First-principles data

RPBE run on Mg2Ir5GeB2 (P4/mbm, no. 127), (110) face, slab: large finished: RPBE E_ad(CO) = -1.27 eV
DFT-r2SCAN run on BiCuOS (P4/nmm, no. 129) finished: bulk modulus B_0 = 95 GPa
DFT-r2SCAN run on ZnMoN2 (P6_3mc, no. 186), Co interstitial (Co_i) finished: E_bind (single Co interstitial) = -3.89 eV, V(host + one Co atom) − V(host) = 9.1 Å³, change in total magnetic moment of the cell on adding one Co atom = 1.14 μ_B
r²SCAN+rVV10 run on Cu16Cd7CoSn8Te16S16 (Fmm2, no. 42) finished: theoretical density = 5.62 g/cm^3, energy above the lowest-energy combination of other phases = 63 meV/atom, cohesive energy (E_coh) = 3.41 eV/atom, density of states at the Fermi level = 0.00 per eV per atom
DFT-r2SCAN run on PdTe5 (P2/m, no. 10), (10-1) face finished: surface energy per unit area = 0.2 J m⁻²
DFT-r2SCAN run on Y3Zr2N4 (P-3m1, no. 164), (0001) face finished: WF = 4.1 eV
DFT-r2SCAN run on inverse perovskite Nd3InN finished: shear modulus of elasticity = 57 GPa, elastic modulus (E) = 138 GPa
r²SCAN+rVV10 run on InAsO3 (Pnma, no. 62), (001) face, atoms: as cut finished: ionisation potential from a semi-local functional = 6.84 eV, electron affinity E_ea calculated with a semilocal XC functional = 4.18 eV
DFT-HSE06 run on CaTe3O8 (C2/c) finished: net magnetic moment μ = 0.0 Bohr magnetons per atom
RPA on RPBE's orbitals, for r²SCAN's lowest face run on Mg2HfO4 (C2/m) finished: RPA surface energy = 0.82 J m⁻²
r²SCAN+rVV10 run on Sc2Te (P4/nmm) finished: theoretical density = 5.33 g/cm^3, energy above the lowest-energy combination of other phases = 30 meV/atom, cohesive energy (E_coh) = 4.54 eV/atom, density of states at the Fermi level = 0.55 per eV per atom
DFT-r2SCAN run on NiBe3 (I4/mmm), (110) surface (remark: on (110), with the saddle 0.22 eV below the gas) finished: r2SCAN activation energy for H2O dissociation from the gas phase = 0.00 eV
DFT-r2SCAN run on face-centered cubic Ac, (110) face finished: WF = 2.9 eV
DFT-r2SCAN run on Al2SiSe (I-42d, no. 122), neutral Al vacancy defect (Vac_Al), Al-rich limit finished: ΔE_f = 2.6 eV
DFT-r2SCAN run on HfNb2Re (Fm-3m, no. 225), (111) face finished: WF = 3.6 eV
DFT-r2SCAN run on GdIr (Cmcm), (010) surface (remark: on (010), O next to Gd, H to Gd and Ir) finished: r²SCAN barrier height ΔE‡ for dissociating adsorbed H2O = 0.05 eV, transition-state (TS) energy for H2O splitting at the r2SCAN level = -0.806 eV
r²SCAN, under hydrostatic pressure run on Pb3ZrTi2O9 (Pmm2, no. 25) finished: hydrostatic bulk modulus = 71 GPa
TASK run on SrLu2O4 (Cmcm, no. 63) finished: calculated E_g = 4.5 eV
r²SCAN+rVV10 run on HgZn2Se3 (Cc, no. 9), (010) face finished: surface energy per unit area = 0.4 J m⁻²
HSE06, as a correction to r²SCAN+rVV10 run on perovskite LaWN3, (12-32) face (remark: from the mean of two unlike faces) finished: ionization energy I from DFT-HSE06 = 5.07 eV, electron affinity χ calculated with HSE06 = 3.15 eV
DFT-r2SCAN run on Mn2Fe5Al (I4/mmm, no. 139), (001) face finished: adsorption energy E_ads of H at the r2SCAN level = -0.98 eV, adsorption energy E_ads of N at the r2SCAN level = -2.03 eV, E_ads(H) − E_ads(N) (r2SCAN) = 1.05 eV
r²SCAN+rVV10 run on Au3SbSe2S2 (C2, no. 5) finished: cell volume per atom = 25 Å^3/atom
DFT-r2SCAN run on Ru3Ir (P6_3/mmc, no. 194), (0001) face finished: WF = 5.2 eV
DFT-r2SCAN run on ScPd5P (P4/mmm, no. 123) finished: theoretical density = 9.40 g/cm^3, cohesive energy (E_coh) = 4.79 eV/atom, density of states at the Fermi level = 0.246 per eV per atom
a search for surface states (r²SCAN) run on Ge2N3H (Cmc2_1, no. 36) finished: calculated band gap narrowing due to unoccupied surface states = 0.28 eV, calculated extent of occupied surface states into the band gap = 0.28 eV, calculated portion of the bandgap spanned by surface states = 0.55 eV
the study of a defect in HSE06 (with r²SCAN's lattice and size correction) run on ferroelectric orthorhombic ZrO2, Y replacing Zr (Y_Zr) finished: HSE06 donor ionization energy = 4.67 eV, E_A − E_VBM of the defect (HSE06) = 0.84 eV, HSE06 trap depth of the deepest defect level, relative to the nearest band edge = 0.84 eV
DFT-r2SCAN run on BaNiAl4 (Pmma, no. 51) finished: net magnetic moment μ = 0.0 Bohr magnetons per atom
DFT-r2SCAN run on Ca4SiN4 (P2_1/c, no. 14), neutral N vacancy defect (Vac_N), N-rich limit finished: ΔE_f = 3.3 eV
DFT-HSE06 run on Li2BaSiSe4 (I-42m, no. 121) finished: calculated direct gap E_g^dir = 2.85 eV, calculated E_g^SOC = 2.84 eV [experimental value: band gap = 2.47 eV (tetragonal)]
DFT-r2SCAN run on Tb5Se4 (R-3m, no. 166) finished: formation energy from the elements = -1.8 eV/atom
DFT-HSE06 run on Sr2AuBi (Fm-3m) finished: calculated E_g = 0.7 eV
DFT-r2SCAN run on AcZn (Pm-3m), (321) surface finished: WF = 2.9 eV